Relaxed structures from a DFT study of Be on Si's site next to Be on Si's site in SiC (P63mc)

They can include metastable forms and reference structures, such as a clean host or a free molecule. Learned potentials proposed many of the starting structures, and made any amorphous part.

A periodic cell (Be2C200Si198, charge -1, net moment 1 μB), relaxed in r2SCAN:
400
Lattice="15.3893 0 0 -7.6947 13.3275 0 0 0 20.1545" pbc="T T T"
Si 3.077 -0.001 -0.001
Si 6.156 0 0.001
Si 9.234 0 0.001
Si 12.311 0 0
Si 4.617 2.666 0
Si 7.695 2.666 0.001
Si 10.773 2.666 0.001
Si -3.079 5.331 0.001
Si -0.001 5.331 0
Si 3.077 5.331 0.001
Si 6.155 5.33 0.001
Si 9.234 5.33 0.002
Si -4.617 7.995 0.001
Si -1.539 7.995 0
Si 1.539 7.996 0.001
Si 4.617 7.996 0.001
Si 7.694 7.996 0.001
Si -6.156 10.661 -0.001
Si -3.078 10.661 0
Si 0 10.662 0.001
Si 3.078 10.662 0.001
Si 6.155 10.661 0
C 6.156 -0.001 1.889
C 9.234 -0.001 1.888
C 12.312 -0.001 1.887
C -1.539 2.666 1.884
C 1.54 2.666 1.882
C 4.617 2.665 1.888
C 7.695 2.665 1.889
C 10.772 2.666 1.887
C -3.079 5.331 1.886
C 0 5.331 1.886
C 3.077 5.33 1.889
C 6.155 5.33 1.89
C 9.234 5.33 1.889
C -4.617 7.995 1.888
C -1.539 7.996 1.887
C 1.539 7.996 1.888
C 4.616 7.995 1.89
C 7.694 7.995 1.889
C -6.156 10.66 1.888
C -3.078 10.661 1.889
C 0 10.662 1.89
C 3.078 10.662 1.89
C 6.156 10.66 1.888
C -4.617 13.326 1.886
C 7.694 13.323 1.882
Si 0 1.774 2.506
Si 3.076 1.776 2.518
Si 6.156 1.777 2.521
Si 9.235 1.777 2.524
Si 12.311 1.778 2.521
Si -1.541 4.445 2.523
Si 1.536 4.442 2.523
Si 4.615 4.442 2.522
Si 7.695 4.442 2.522
Si 10.774 4.442 2.527
Si -3.078 7.105 2.524
Si -0.001 7.106 2.521
Si 3.077 7.106 2.522
Si 6.156 7.106 2.522
Si 9.234 7.106 2.522
Si -4.616 9.771 2.52
Si -1.539 9.771 2.521
Si 1.539 9.772 2.521
Si 4.617 9.772 2.521
Si 7.695 9.772 2.52
Si -6.156 12.437 2.518
Si -3.078 12.438 2.52
Si 0.001 12.439 2.522
Si 3.079 12.44 2.522
Si 6.155 12.438 2.519
C 0.01 1.764 4.39
C 3.077 1.775 4.409
C 6.155 1.777 4.416
C 9.237 1.777 4.412
C 12.314 1.778 4.41
C -1.542 4.445 4.409
C 1.535 4.439 4.414
C 4.614 4.442 4.416
C 7.695 4.442 4.416
C 10.773 4.442 4.415
C -3.077 7.104 4.412
C 0 7.108 4.411
C 3.077 7.105 4.416
C 6.155 7.106 4.416
C 9.234 7.106 4.416
C -4.616 9.771 4.415
C -1.538 9.772 4.416
C 1.54 9.772 4.416
C 4.617 9.771 4.416
C 7.695 9.771 4.416
C -6.154 12.435 4.412
C -3.078 12.438 4.416
C 0.002 12.439 4.417
C 3.081 12.44 4.416
C 6.157 12.436 4.413
Si 3.075 0.001 5.04
Si 6.156 0 5.041
Si 9.238 0.004 5.044
Si 12.317 0.006 5.041
Si -1.531 2.673 5.028
Si 1.522 2.665 5.047
Si 4.61 2.665 5.04
Si 7.7 2.664 5.04
Si 3.07 5.326 5.043
Si 6.155 5.328 5.041
Si 9.239 5.327 5.043
Si -4.612 7.991 5.041
Si -1.54 7.986 5.044
Si 1.536 7.991 5.043
Si 4.615 7.993 5.04
Si 7.696 7.993 5.04
Si -6.155 10.658 5.038
Si -3.078 10.659 5.04
Si 0.001 10.66 5.042
Si 3.08 10.662 5.04
Si 6.156 10.66 5.039
Si -7.694 13.325 5.035
Si 10.785 2.672 5.068
Si -0.006 5.317 5.063
Si 12.311 5.32 5.075
C 6.156 0 6.929
C 12.316 0.002 6.927
C -1.3 2.591 6.855
C 1.544 2.632 6.903
C 4.605 2.665 6.928
C 7.695 2.664 6.928
C 10.787 2.657 6.922
C -3.081 5.34 6.926
C 3.073 5.331 6.93
C 6.154 5.331 6.929
C 9.235 5.331 6.929
C -0.003 5.39 6.915
C -4.62 8 6.929
C -1.538 7.999 6.93
C 1.542 8.002 6.93
C 4.616 7.993 6.929
C 7.694 7.993 6.929
C -3.077 10.661 6.928
C 0.001 10.662 6.93
C 3.08 10.663 6.929
C 6.155 10.656 6.929
C 9.235 10.657 6.927
C -4.618 13.322 6.928
C 1.545 13.326 6.931
C 7.705 13.307 6.922
Si 1.523 0.896 7.563
Si 4.612 0.889 7.559
Si 7.701 0.889 7.559
Si 10.789 0.918 7.56
Si 13.861 0.891 7.57
Si 3.037 3.559 7.567
Si 6.153 3.557 7.562
Si 9.267 3.551 7.558
Si -1.557 6.169 7.57
Si 1.524 6.202 7.567
Si 4.612 6.214 7.56
Si 7.699 6.214 7.559
Si 10.792 6.205 7.556
Si -3.08 8.876 7.562
Si 0 8.877 7.562
Si 3.081 8.883 7.562
Si 6.155 8.88 7.56
Si 9.233 8.878 7.561
Si -4.619 11.547 7.561
Si -1.538 11.55 7.56
Si 7.693 11.538 7.562
Si 1.542 11.553 7.561
Si 4.621 11.553 7.561
Be -0.071 3.578 7.659
Be 12.123 3.694 7.676
C 1.535 0.891 9.455
C 4.615 0.889 9.454
C 7.695 0.889 9.454
C 10.775 0.89 9.456
C 13.851 0.892 9.453
C 0.004 3.569 9.47
C 3.074 3.556 9.456
C 6.155 3.554 9.455
C 9.236 3.554 9.454
C 12.308 3.563 9.458
C -1.541 6.221 9.462
C 1.54 6.223 9.46
C 4.616 6.219 9.456
C 7.694 6.219 9.455
C 10.772 6.222 9.455
C -3.079 8.886 9.456
C 0 8.886 9.457
C 3.079 8.887 9.456
C 6.155 8.885 9.455
C 9.233 8.885 9.456
C -4.618 11.551 9.456
C -1.539 11.551 9.455
C 1.539 11.552 9.456
C 4.618 11.553 9.455
C 7.694 11.551 9.455
Si -1.546 2.704 10.034
Si -0.003 0.01 10.076
Si 3.072 0.006 10.075
Si 6.156 0.003 10.076
Si 9.239 0.006 10.075
Si 12.312 0.01 10.075
Si 1.508 2.686 10.064
Si 4.61 2.668 10.074
Si 7.701 2.668 10.074
Si 10.801 2.679 10.065
Si -0.005 5.312 10.07
Si 3.072 5.331 10.078
Si 6.155 5.331 10.077
Si 9.24 5.329 10.073
Si 12.315 5.308 10.068
Si -1.54 7.988 10.077
Si 1.536 7.994 10.078
Si 4.616 7.996 10.078
Si 7.695 7.995 10.077
Si 10.774 7.991 10.076
Si -6.157 10.662 10.078
Si -3.079 10.662 10.077
Si 0 10.662 10.077
Si 3.078 10.665 10.077
Si 6.155 10.664 10.078
C 0 0.001 11.967
C 3.077 0.001 11.967
C 6.155 0.001 11.966
C 9.234 0.001 11.967
C 12.312 0.002 11.967
C -1.539 2.666 11.961
C 1.542 2.665 11.969
C 4.616 2.666 11.966
C 7.695 2.666 11.966
C 10.769 2.665 11.969
C -3.078 5.338 11.972
C 0 5.34 11.974
C 3.077 5.332 11.969
C 6.155 5.331 11.967
C 9.234 5.332 11.967
C -4.617 7.999 11.968
C -1.539 8 11.969
C 1.539 8 11.969
C 4.617 7.997 11.968
C 7.694 7.997 11.968
C -6.156 10.663 11.968
C -3.078 10.664 11.967
C 0 10.664 11.968
C 3.078 10.664 11.968
C 6.156 10.663 11.968
Si -0.004 1.785 12.589
Si 3.074 1.78 12.594
Si 6.156 1.78 12.594
Si 9.237 1.78 12.595
Si 12.314 1.785 12.59
Si -1.54 4.442 12.59
Si 1.534 4.443 12.594
Si 4.615 4.443 12.595
Si 7.697 4.443 12.594
Si 10.777 4.442 12.593
Si -3.077 7.107 12.597
Si -0.002 7.108 12.598
Si 3.076 7.108 12.596
Si 6.156 7.108 12.596
Si 9.235 7.107 12.595
Si -4.617 9.774 12.596
Si -1.539 9.774 12.596
Si 1.539 9.775 12.596
Si 4.617 9.775 12.596
Si 7.694 9.774 12.596
Si -6.157 12.442 12.595
Si -3.079 12.441 12.595
Si 0.001 12.441 12.595
Si 3.079 12.443 12.595
Si 6.155 12.443 12.594
C 0 1.778 14.492
C 3.079 1.777 14.494
C 6.155 1.778 14.492
C 9.232 1.777 14.494
C 12.311 1.778 14.492
C -1.539 4.444 14.493
C 1.539 4.444 14.494
C 4.617 4.443 14.493
C 7.694 4.443 14.493
C 10.772 4.444 14.494
C -3.078 7.111 14.496
C 0 7.112 14.496
C 3.077 7.109 14.494
C 6.155 7.109 14.493
C 9.233 7.109 14.493
C -4.617 9.775 14.493
C -1.539 9.776 14.494
C 1.539 9.775 14.494
C 4.616 9.774 14.493
C 7.694 9.774 14.493
C -6.156 12.44 14.492
C -3.078 12.44 14.492
C 0 12.44 14.493
C 3.078 12.44 14.493
C 6.156 12.44 14.492
Si 0 0.003 15.113
Si 3.078 0.001 15.114
Si 6.156 0.001 15.114
Si 9.233 0.002 15.114
Si 12.311 0.003 15.113
Si -1.539 2.667 15.111
Si 1.538 2.666 15.112
Si 4.616 2.666 15.114
Si 7.695 2.666 15.114
Si 10.773 2.666 15.113
Si -3.077 5.332 15.113
Si -0.001 5.332 15.113
Si 3.076 5.331 15.114
Si 6.156 5.331 15.114
Si 9.234 5.331 15.114
Si -4.616 7.997 15.115
Si -1.539 7.998 15.116
Si 1.538 7.998 15.116
Si 4.616 7.997 15.115
Si 7.695 7.997 15.115
Si -6.156 10.663 15.114
Si -3.078 10.663 15.115
Si 0 10.664 15.115
Si 3.078 10.664 15.115
Si 6.155 10.664 15.114
C 0 0 17.004
C 3.078 0 17.004
C 6.156 0 17.005
C 9.233 0 17.005
C 12.311 0 17.004
C -1.539 2.666 17.004
C 1.539 2.666 17.004
C 4.617 2.666 17.005
C 7.694 2.666 17.005
C 10.772 2.666 17.004
C -3.078 5.332 17.004
C 0 5.332 17.005
C 3.078 5.332 17.005
C 6.155 5.331 17.005
C 9.233 5.331 17.005
C -4.618 7.997 17.005
C -1.539 7.998 17.006
C 1.539 7.998 17.006
C 4.617 7.997 17.005
C 7.694 7.997 17.005
C -6.156 10.662 17.004
C -3.078 10.663 17.005
C 0 10.663 17.005
C 3.078 10.663 17.005
C 6.155 10.662 17.004
Si 1.539 0.889 17.633
Si 4.617 0.889 17.635
Si 7.695 0.889 17.635
Si 10.773 0.889 17.635
Si 13.85 0.889 17.633
Si -0.001 3.555 17.633
Si 3.078 3.554 17.634
Si 6.156 3.554 17.635
Si 9.234 3.554 17.635
Si 12.311 3.555 17.634
Si -1.539 6.22 17.635
Si 1.538 6.22 17.635
Si 4.616 6.219 17.635
Si 7.695 6.219 17.636
Si 10.772 6.219 17.635
Si -3.078 8.885 17.636
Si 0 8.885 17.636
Si 3.078 8.885 17.636
Si 6.156 8.885 17.635
Si 9.233 8.885 17.635
Si -4.617 11.551 17.635
Si -1.539 11.551 17.635
Si 1.539 11.551 17.636
Si 4.617 11.551 17.635
Si 7.694 11.551 17.633
C 1.539 0.888 19.529
C 4.617 0.888 19.53
C 7.695 0.888 19.531
C 10.772 0.888 19.53
C 13.85 0.888 19.529
C 0 3.554 19.528
C 3.078 3.554 19.529
C 6.156 3.554 19.531
C 9.233 3.554 19.531
C 12.311 3.554 19.529
C -1.539 6.219 19.53
C 1.539 6.22 19.53
C 4.617 6.219 19.531
C 7.694 6.219 19.531
C 10.772 6.219 19.53
C -3.078 8.885 19.531
C 0 8.885 19.531
C 3.078 8.885 19.532
C 6.155 8.884 19.531
C 9.233 8.884 19.531
C -4.617 11.55 19.53
C 7.694 11.549 19.529
C -1.539 11.55 19.531
C 1.539 11.55 19.531
C 4.617 11.55 19.531
Si -1.54 2.666 20.152
Si 1.539 2.666 20.151
Si 7.694 13.326 20.15

A periodic cell (Be2C200Si198, charge -2), relaxed in r2SCAN:
400
Lattice="15.3893 0 0 -7.6947 13.3275 0 0 0 20.1545" pbc="T T T"
Si 0.001 0.001 0.003
Si 3.079 -0.001 0.002
Si 6.156 0 0.004
Si 9.233 0 0.003
Si 12.312 0.001 0.003
Si -1.54 2.666 0.001
Si 4.618 2.665 -0.001
Si 7.694 2.665 0.003
Si 10.772 2.666 0.003
Si -3.079 5.332 0.002
Si -0.001 5.332 0.001
Si 3.077 5.331 0
Si 6.156 5.331 0.001
Si 9.233 5.332 0.003
Si -4.617 7.998 0.004
Si -1.54 7.998 0.003
Si 1.538 7.997 0.002
Si 4.617 7.997 0.002
Si 7.695 7.997 0.003
Si -6.154 10.663 0.005
Si -3.078 10.663 0.005
Si -0.001 10.663 0.004
Si 3.078 10.663 0.003
Si 6.157 10.663 0.003
C 0.001 0.001 1.889
C 3.08 0.001 1.886
C 6.157 0 1.887
C 9.234 0 1.888
C 12.312 0.001 1.89
C -1.54 2.667 1.889
C 1.534 2.669 1.881
C 4.619 2.667 1.882
C 7.694 2.665 1.889
C 10.772 2.666 1.89
C -3.079 5.333 1.89
C -0.002 5.333 1.888
C 3.077 5.332 1.886
C 6.156 5.332 1.887
C 9.233 5.332 1.89
C -4.617 7.999 1.891
C -1.54 7.998 1.889
C 1.539 7.997 1.889
C 4.617 7.997 1.889
C 7.695 7.998 1.889
C -6.154 10.664 1.889
C -3.078 10.664 1.889
C 0.001 10.662 1.887
C 3.079 10.662 1.889
C 6.157 10.663 1.889
Si 0 1.778 2.522
Si 3.076 1.781 2.509
Si 6.154 1.773 2.529
Si 9.231 1.776 2.525
Si 12.31 1.778 2.523
Si -1.54 4.444 2.523
Si 1.538 4.444 2.52
Si 4.616 4.442 2.52
Si 7.694 4.441 2.524
Si 10.771 4.443 2.524
Si -3.079 7.112 2.525
Si -0.002 7.111 2.523
Si 3.078 7.108 2.522
Si 6.157 7.108 2.524
Si 9.234 7.11 2.525
Si -4.615 9.779 2.533
Si -1.54 9.778 2.53
Si 1.537 9.776 2.525
Si 4.619 9.775 2.524
Si 7.698 9.777 2.528
Si -6.152 12.44 2.529
Si -3.075 12.439 2.534
Si -0.001 12.439 2.529
Si 3.078 12.44 2.524
Si 6.158 12.44 2.525
C -0.002 1.78 4.414
C 3.071 1.797 4.388
C 6.151 1.774 4.416
C 9.231 1.776 4.417
C 12.31 1.778 4.416
C -1.541 4.445 4.416
C 1.535 4.448 4.412
C 4.615 4.444 4.407
C 7.694 4.441 4.416
C 10.771 4.443 4.417
C -3.078 7.11 4.417
C -0.001 7.111 4.415
C 3.078 7.108 4.415
C 6.157 7.107 4.416
C 9.234 7.109 4.417
C -4.615 9.777 4.419
C -1.54 9.778 4.413
C 1.54 9.774 4.416
C 4.62 9.774 4.417
C 7.7 9.778 4.414
C -6.15 12.444 4.416
C -3.076 12.441 4.416
C 0 12.439 4.412
C 3.08 12.439 4.416
C 6.16 12.441 4.417
Si 0.011 0.001 5.047
Si 3.094 0.013 5.043
Si 12.314 -0.001 5.043
Si -1.54 2.667 5.042
Si 1.538 2.669 5.038
Si 4.608 2.651 5.047
Si 7.685 2.659 5.046
Si 10.768 2.665 5.042
Si -3.08 5.336 5.042
Si -0.002 5.336 5.04
Si 3.079 5.328 5.042
Si 6.152 5.325 5.042
Si 9.23 5.332 5.042
Si -4.617 8.007 5.046
Si -1.54 8.008 5.044
Si 1.538 7.999 5.042
Si 4.619 7.996 5.041
Si 7.697 8.003 5.043
Si -0.005 10.667 5.05
Si 3.079 10.662 5.043
Si 6.164 10.663 5.046
Si 1.533 13.323 5.047
Si -6.141 10.673 5.077
Si -3.085 10.673 5.085
Si -1.547 13.326 5.09
C 0.001 0.005 6.931
C 9.245 0 6.931
C 12.315 0.002 6.93
C 3.13 0.282 6.865
C 1.517 2.691 6.923
C 4.579 2.699 6.896
C 7.691 2.655 6.929
C 10.768 2.666 6.929
C 13.842 2.668 6.93
C -0.007 5.338 6.928
C 3.07 5.333 6.929
C 6.149 5.317 6.928
C 9.232 5.329 6.929
C 12.307 5.333 6.93
C -4.615 8.001 6.93
C -1.537 7.995 6.929
C 1.54 7.996 6.929
C 4.618 7.994 6.929
C 7.695 7.996 6.929
C -6.153 10.683 6.928
C -3.067 10.665 6.931
C 0.006 10.659 6.933
C 3.082 10.661 6.93
C 6.158 10.668 6.932
C -1.517 13.315 6.931
Be 4.657 0.75 7.632
Si 1.546 0.898 7.568
Si 7.664 0.861 7.553
Si 10.771 0.885 7.558
Si 13.855 0.887 7.559
Si 3.073 3.534 7.56
Si 6.135 3.505 7.563
Si 9.222 3.547 7.558
Si -0.014 3.562 7.561
Si 12.304 3.556 7.558
Si -1.545 6.228 7.559
Si 1.536 6.22 7.559
Si 4.614 6.211 7.557
Si 7.693 6.215 7.56
Si 10.769 6.23 7.558
Si -3.077 8.921 7.552
Si -0.003 8.893 7.556
Si 3.079 8.885 7.557
Si 6.16 8.89 7.557
Si 9.246 8.921 7.555
Si 1.534 11.55 7.555
Si 4.622 11.55 7.558
Si 7.73 11.548 7.558
Si -1.571 11.57 7.552
Be -4.584 11.306 7.669
C 1.536 0.888 9.456
C 4.623 0.881 9.476
C 7.697 0.884 9.455
C 10.773 0.888 9.456
C 13.85 0.889 9.456
C 3.075 3.549 9.454
C 6.151 3.545 9.454
C -0.004 3.555 9.456
C 9.231 3.553 9.455
C 12.308 3.555 9.455
C -1.541 6.22 9.456
C 1.538 6.218 9.455
C 4.615 6.216 9.454
C 7.692 6.217 9.455
C 10.77 6.221 9.455
C -3.076 8.886 9.455
C 0.001 8.884 9.455
C 3.078 8.883 9.454
C 6.155 8.885 9.454
C 9.233 8.888 9.455
C -4.614 11.543 9.462
C -1.536 11.549 9.458
C 1.54 11.549 9.455
C 4.618 11.55 9.455
C 7.695 11.552 9.457
Si -4.586 13.309 10.029
Si 6.129 0.009 10.058
Si 9.226 0 10.072
Si 12.312 0 10.074
Si 4.613 2.617 10.057
Si 1.542 2.656 10.072
Si 7.688 2.654 10.07
Si 10.769 2.664 10.074
Si 13.849 2.665 10.075
Si -3.081 5.334 10.074
Si -0.002 5.331 10.075
Si 3.077 5.32 10.072
Si 6.153 5.319 10.07
Si 9.232 5.33 10.073
Si -4.615 8.007 10.069
Si -1.544 8.004 10.072
Si 1.536 7.997 10.074
Si 4.618 7.994 10.073
Si 7.7 8 10.071
Si -6.128 10.684 10.062
Si -3.095 10.684 10.059
Si -0.011 10.669 10.07
Si 3.076 10.663 10.073
Si 6.164 10.665 10.072
Si -7.686 13.325 10.072
C -0.001 -0.001 11.968
C 3.072 -0.001 11.964
C 12.311 -0.001 11.968
C 1.537 2.665 11.967
C 4.615 2.669 11.969
C 7.693 2.664 11.966
C 10.771 2.665 11.967
C 13.849 2.665 11.968
C -3.079 5.331 11.967
C -0.001 5.331 11.967
C 3.077 5.33 11.966
C 6.154 5.329 11.965
C 9.232 5.331 11.966
C -4.617 7.997 11.966
C -1.538 7.996 11.967
C 1.539 7.996 11.967
C 4.617 7.995 11.966
C 7.694 7.995 11.966
C -3.073 10.659 11.971
C 0.002 10.66 11.968
C 3.079 10.66 11.967
C 6.155 10.661 11.967
C 9.229 10.659 11.971
C -1.533 13.323 11.973
C 1.54 13.326 11.968
Si 0.002 1.774 12.593
Si 3.081 1.767 12.587
Si 6.15 1.771 12.589
Si 9.23 1.774 12.592
Si 12.31 1.776 12.594
Si -1.54 4.442 12.594
Si 1.539 4.439 12.592
Si 4.616 4.435 12.592
Si 7.692 4.439 12.592
Si 10.771 4.442 12.593
Si -3.079 7.112 12.592
Si -0.002 7.109 12.593
Si 3.078 7.106 12.592
Si 6.157 7.105 12.591
Si 9.234 7.11 12.592
Si -4.615 9.78 12.59
Si -1.542 9.778 12.593
Si 1.537 9.774 12.593
Si 4.618 9.773 12.593
Si 7.699 9.775 12.593
Si -6.148 12.438 12.589
Si -3.081 12.441 12.585
Si -0.004 12.439 12.593
Si 3.077 12.439 12.593
Si 6.158 12.438 12.593
C -0.001 1.777 14.493
C 3.077 1.777 14.493
C 6.155 1.777 14.493
C 9.233 1.776 14.493
C 12.311 1.776 14.493
C -1.54 4.442 14.493
C 1.538 4.442 14.492
C 4.616 4.444 14.493
C 7.694 4.442 14.492
C 10.772 4.442 14.492
C -3.078 7.108 14.493
C 0 7.108 14.493
C 3.078 7.108 14.492
C 6.156 7.107 14.491
C 9.233 7.108 14.492
C -4.617 9.773 14.494
C -1.537 9.773 14.495
C 1.54 9.773 14.493
C 4.617 9.773 14.492
C 7.693 9.772 14.494
C -6.158 12.438 14.495
C -3.078 12.439 14.493
C 0.002 12.437 14.496
C 3.078 12.438 14.493
C 6.155 12.438 14.493
Si 3.078 -0.001 15.11
Si 12.312 -0.001 15.114
Si -1.539 2.665 15.113
Si 1.54 2.664 15.112
Si 4.616 2.664 15.111
Si 7.692 2.664 15.112
Si 10.771 2.665 15.113
Si -3.079 5.332 15.113
Si 0 5.331 15.113
Si 3.078 5.33 15.113
Si 6.155 5.33 15.113
Si 9.232 5.331 15.113
Si -4.617 7.999 15.113
Si -1.539 7.998 15.114
Si 1.539 7.996 15.113
Si 4.617 7.996 15.113
Si 7.694 7.997 15.113
Si -6.156 10.662 15.112
Si -3.078 10.663 15.111
Si 0 10.662 15.115
Si 3.078 10.661 15.114
Si 6.156 10.661 15.114
Si -7.693 13.326 15.113
Si -1.54 13.326 15.111
Si 1.538 13.326 15.114
C -0.001 0 17.005
C 3.078 0 17.004
C 6.156 0 17.004
C 9.234 0 17.006
C 12.311 0 17.005
C -1.54 2.666 17.004
C 1.538 2.666 17.004
C 4.617 2.666 17.004
C 7.695 2.665 17.004
C 10.772 2.666 17.005
C -3.079 5.331 17.005
C -0.001 5.331 17.004
C 3.077 5.331 17.004
C 6.156 5.331 17.004
C 9.233 5.331 17.005
C -4.617 7.996 17.005
C -1.539 7.996 17.005
C 1.539 7.997 17.005
C 4.617 7.996 17.004
C 7.695 7.996 17.005
C -6.156 10.662 17.005
C -3.078 10.662 17.005
C 0.001 10.662 17.006
C 3.078 10.662 17.005
C 6.155 10.662 17.005
Si 1.539 0.888 17.634
Si 4.617 0.888 17.634
Si 7.694 0.888 17.636
Si 10.772 0.888 17.636
Si 13.851 0.888 17.636
Si -0.001 3.554 17.634
Si 3.078 3.553 17.634
Si 6.156 3.554 17.634
Si 9.233 3.554 17.636
Si 12.311 3.554 17.635
Si -1.54 6.22 17.635
Si 1.538 6.22 17.635
Si 4.617 6.219 17.635
Si 7.695 6.22 17.635
Si 10.772 6.22 17.636
Si -3.078 8.886 17.636
Si 0 8.885 17.636
Si 3.078 8.885 17.635
Si 6.156 8.885 17.636
Si 9.234 8.886 17.636
Si -4.616 11.551 17.635
Si -1.539 11.551 17.636
Si 1.539 11.551 17.636
Si 4.617 11.551 17.636
Si 7.695 11.551 17.636
C 1.539 0.889 19.53
C 4.617 0.888 19.529
C 7.695 0.889 19.531
C 10.773 0.889 19.531
C 13.85 0.889 19.531
C -0.002 3.556 19.528
C 3.078 3.555 19.529
C 6.157 3.555 19.529
C 9.233 3.554 19.531
C 12.31 3.555 19.531
C -1.54 6.22 19.531
C 1.538 6.22 19.53
C 4.617 6.22 19.53
C 7.695 6.22 19.531
C 10.772 6.22 19.532
C -3.078 8.886 19.531
C 0 8.885 19.531
C 3.078 8.885 19.531
C 6.156 8.886 19.531
C 9.234 8.886 19.532
C -4.617 11.551 19.53
C -1.539 11.551 19.531
C 1.54 11.551 19.531
C 4.617 11.551 19.531
C 7.695 11.551 19.531
Si 1.537 2.666 20.152
